DFT results

r2SCAN+rVV10 predicts that single Nb atom on free-standing monolayer 1H-MoSe2 with one Se of the top layer substituted by O (remark: not checked against measurements; a trap on the path costs more to leave; from below, a trap on the path costs more to leave; the highest hop lies on one face, not in the crossing; assumes that the spin changes freely) has a through-sheet diffusion barrier from above, starting at the landing site of 1.17 eV and a permeation barrier through the sheet from the lower side, relative to the adsorption site where the atom lands of 0.43 eV.